{"compound": "trigonal Mg2NiO3", "space_group": "P-3m1", "system": "(11-20) surface, film thickness 8.9 Å", "method": "rigid-ion Morse (force field)", "surface energy γ [J m-2]": 2.03}
{"compound": "orthorhombic Mn3Ru2CoAs3", "space_group": "Amm2", "system": "(010) surface, film thickness 22.0 Å", "method": "MACE-MPA-0 (machine-learned potential)", "surface energy γ [J m-2]": 1.29}
{"compound": "orthorhombic Nb2CN", "space_group": "Imm2", "system": "(100) surface, film thickness 7.4 Å", "method": "PET-OMAD-S (machine-learned potential)", "surface energy γ [J m-2]": 2.82}
{"compound": "tetragonal Pb3Sn2S4Se", "space_group": "I4mm", "system": "(110) surface, film thickness 11.7 Å", "method": "GGA-PBEsol", "surface energy γ [J m-2]": 0.21}
{"compound": "orthorhombic Ti3Co", "space_group": "Imm2", "system": "(100) surface, film thickness 4.3 Å", "method": "GGA-PBEsol", "surface energy γ [J m-2]": 2.30}
{"compound": "Ta7Ni6", "space_group": "R-3m", "system": "(10-11) surface, 8.3 Å film", "method": "MACE-MPA-0 (machine-learned potential)", "surface energy γ [J m-2]": 2.69}
{"compound": "Sn5As4P", "space_group": "I4/mmm", "system": "(001) surface, 14.2 Å film", "method": "HSE", "remark": "doubtful: it includes the strain energy of another functional's geometry", "surface energy γ [J m-2]": 0.35}
{"compound": "Y2ScGa6", "space_group": "P6/mmm", "system": "(10-10) surface, 12.7 Å film", "method": "HISS", "remark": "doubtful: it includes the strain energy of another functional's geometry", "surface energy γ [J m-2]": 1.18}
{"compound": "Mg5In2Ga", "space_group": "I4/mmm", "system": "(100) surface, 8.9 Å film", "method": "PET-OMAD-S (machine-learned potential)", "surface energy γ [J m-2]": 0.61}
{"compound": "monoclinic HfTiS4", "space_group": "P2_1", "system": "(001) surface, film thickness 12.2 Å", "method": "GGA-PBEsol", "surface energy γ [J m-2]": 1.08}
{"compound": "tetragonal PtZn3", "space_group": "I4/mmm", "system": "(100) surface, film thickness 5.6 Å", "method": "HSE", "remark": "doubtful: it includes the strain energy of another functional's geometry", "surface energy γ [J m-2]": 1.38}
{"compound": "tetragonal Mn4Fe2PtNi3", "space_group": "P4mm", "system": "(110) surface, film thickness 4.0 Å", "method": "PET-OMat-S (machine-learned potential)", "surface energy γ [J m-2]": 1.91}
{"compound": "tetragonal BaSr4Ca", "space_group": "P4/mmm", "system": "(110) surface, film thickness 10.0 Å", "method": "r²SCAN", "remark": "doubtful: the cells may differ in a second way, such as a distortion that only some of them made, so their differences needn't come from the stated change", "surface energy γ [J m-2]": 0.39}
{"compound": "trigonal Fe7GaAl4", "space_group": "P-3m1", "system": "(10-10) surface, film thickness 10.5 Å", "method": "r²SCAN", "remark": "doubtful: it includes the strain energy of another functional's geometry", "surface energy γ [J m-2]": 2.16}
{"compound": "tetragonal Nb7Ru", "space_group": "I4/mmm", "system": "(100) surface, film thickness 9.1 Å", "method": "r²SCAN", "surface energy γ [J m-2]": 2.39}
{"compound": "monoclinic KInGe2O6", "space_group": "C2/c", "system": "(001) surface, film thickness 5.4 Å", "method": "r²SCAN+D3(BJ)-ATM", "surface energy γ [J m-2]": 1.17}
{"compound": "trigonal MgPd3Cu2", "space_group": "P-3m1", "system": "(10-10) surface, film thickness 3.7 Å", "method": "r²SCAN", "surface energy γ [J m-2]": 1.77}
{"compound": "FeW3", "space_group": "Fm-3m", "system": "(110) surface, 8.7 Å film", "method": "rVV10", "remark": "doubtful: it includes the strain energy of another functional's geometry", "surface energy γ [J m-2]": 3.11}
{"compound": "monoclinic Pb4Se3Te", "space_group": "P2_1/m", "system": "(100) surface, film thickness 10.1 Å", "method": "BLYP", "remark": "doubtful: it includes the strain energy of another functional's geometry", "surface energy γ [J m-2]": 0.21}
{"compound": "rocksalt PbTe", "system": "(110) surface, film thickness 9.1 Å", "method": "SevenNet-l3i5 (machine-learned potential)", "surface energy γ [J m-2]": 0.23}
{"compound": "KLiZnTe2", "space_group": "I-4m2", "system": "(100) surface, 4.3 Å film", "method": "HSE", "surface energy γ [J m-2]": 0.23}
{"compound": "wurtzite-derived CdGeN2", "system": "(010) surface, film thickness 10.3 Å", "method": "r²SCAN+SOC", "remark": "doubtful: it includes the strain energy of another functional's geometry", "surface energy γ [J m-2]": 1.62}
{"compound": "orthorhombic CaMgGe", "space_group": "Pnma", "system": "(100) surface, film thickness 18.5 Å", "method": "DFT-LDA", "remark": "doubtful: it includes the strain energy of another functional's geometry", "surface energy γ [J m-2]": 1.06}
{"compound": "rhombohedral V6Au", "space_group": "R-3", "system": "(10-10) surface, film thickness 6.4 Å", "method": "r²SCAN", "surface energy γ [J m-2]": 2.49}
{"compound": "triclinic BaCu8P4", "space_group": "P-1", "system": "(100) surface, film thickness 15.1 Å", "method": "HSE", "remark": "doubtful: it includes the strain energy of another functional's geometry", "surface energy γ [J m-2]": 0.89}
{"compound": "monoclinic Al6PAs5", "space_group": "Cm", "system": "(010) surface, film thickness 18.0 Å", "method": "r²SCAN+D3(BJ)", "remark": "doubtful: it includes the strain energy of another functional's geometry", "surface energy γ [J m-2]": 1.02}
{"compound": "cubic MgLa2Zn", "space_group": "Fm-3m", "system": "(110) surface, film thickness 13.4 Å", "method": "r²SCAN", "surface energy γ [J m-2]": 0.79}
{"compound": "monoclinic UAg2Tl2Se4", "space_group": "C2/m", "system": "(010) surface, film thickness 6.3 Å", "method": "GGA-PBEsol", "surface energy γ [J m-2]": 0.51}
{"compound": "hexagonal Ta3S4", "space_group": "P6_3/m", "system": "(0001) surface, film thickness 8.3 Å", "method": "HSE", "remark": "doubtful: it includes the strain energy of another functional's geometry", "surface energy γ [J m-2]": 1.20}
{"compound": "cubic MnTiF6", "space_group": "Fm-3m", "system": "(001) surface, film thickness 4.0 Å", "method": "HISS", "remark": "doubtful: it includes the strain energy of another functional's geometry", "surface energy γ [J m-2]": 0.36}
{"compound": "BaCaNi", "space_group": "P21/m", "system": "(010) surface, 10.4 Å film", "method": "r²SCAN", "surface energy γ [J m-2]": 0.55}
{"compound": "SrO2", "space_group": "Immm", "system": "(100) surface, 14.7 Å film", "method": "optB88-vdW", "remark": "doubtful: it includes the strain energy of another functional's geometry", "surface energy γ [J m-2]": 1.01}